DFT results

a-SiO2 with a surface OH coverage of 4.1 per nm², reaction [C2H3O2]* + Hf(NO3)4 → NO3* + [C2H3O2]Hf(NO3)3 at a full inhibitor layer of acetic acid (bound by AcOH + OH* → C2H3O2* + H2O; 3.4 per nm²), 1.45 nm² cell | HSE06-D3(BJ)//r²SCAN+rVV10 (remark: not checked against measurements; an unconfirmed saddle; one patch of a glass that a learned potential made; the slab has a lower form) | E_TS − E(separated reactants): 0.68 eV | energy barrier with respect to the adsorbed state: 1.99 eV
clean Ru(0001), reaction TiCl4 → TiCl3* + Cl* at a full inhibitor layer of acetic acid (bound by AcOH → C2H3O2* + ½ H2; 7.6 per nm²), 1.57 nm² cell | r²SCAN+rVV10 (remark: not checked against measurements; the inhibitors move aside, over an unknown barrier) | E_TS − E(separated reactants): 1.46 eV | ΔE_TS = E_TS(with inhibitor) − E_TS(without inhibitor), best site on each surface: 4.79 eV | ΔE_rxn (separated reactants → adsorbed products): 0.54 eV